Computed values

the reaction cyclo[C(CHC)CHCHCHCH]* → CHCHCHC(CH)CHC* on Rh(111) precovered with 3.0 I per nm² (1.01 nm² surface supercell) was studied in harmonic transition-state theory on optB88-vdW//rev-vdW-DF2 (remark: the same calculation in rev-vdW-DF2 missed its lab check on clean surfaces' barriers), where its log10 of the forward rate constant in s⁻¹ (200 °C) equals -1.3, its log10 of the forward rate constant in s⁻¹ (300 °C) equals 1.2, its log10 of the forward rate constant in s⁻¹ (400 °C) equals 3.0 and its log10 of the backward rate constant in s⁻¹ (300 °C) equals 9.3.
the reaction HCHO* → HCO* + H* on Mo(110) was studied in harmonic transition-state theory on RPBE//rev-vdW-DF2, where its log10 of the forward rate constant in s⁻¹ (200 °C) equals 9.8, its log10 of the forward rate constant in s⁻¹ (300 °C) equals 10.4, its log10 of the forward rate constant in s⁻¹ (400 °C) equals 10.8, its log10 of the backward rate constant in s⁻¹ (300 °C, per site at unit coverages) equals 5.7 and its log10 of the reaction probability per collision from the gas (300 °C) equals 0.0.
the Rh(CH2CHCH2)2 + H → Rh(CH2CHCH2) + CH3CHCH2 reaction with all species adsorbed on Al/Rh-terminated RhAl(110) was studied in harmonic transition-state theory on rev-vdW-DF2 (remark: this method missed its lab check on barriers), where its log10 of the forward rate constant in s⁻¹ (200 °C, per site at unit coverages) equals 4.1, its log10 of the forward rate constant in s⁻¹ (300 °C, per site at unit coverages) equals 5.8, its log10 of the forward rate constant in s⁻¹ (400 °C, per site at unit coverages) equals 7.0 and its log10 of the backward rate constant in s⁻¹ (300 °C, per site at unit coverages) equals 7.7.
Within harmonic transition-state theory on rev-vdW-DF2, the reaction CH3C(O)NC* → CH2C(O)NC* + H* on Ru(10-15) (remark: this method missed its lab check on barriers) is found to have a log10 of the forward rate constant in s⁻¹ (200 °C) of 9.2, a log10 of the forward rate constant in s⁻¹ (300 °C) of 9.7, a log10 of the forward rate constant in s⁻¹ (400 °C) of 10.1 and a log10 of the backward rate constant in s⁻¹ (300 °C, per site at unit coverages) of 7.2.